DFT results

- CI$_4$ [I$\bar{4}$2m], +1.6% strain applied along the [110] axis: PET-MAD-S 1.6+D3(BJ) (machine-learned potential) volume 37.0 Å³ per atom
- PdIn$_2$Br$_4$Cl$_2$ [I4/mmm], -1.5% strain applied along the [001] axis: SevenNet-0 (machine-learned potential) volume 29.5 Å³ per atom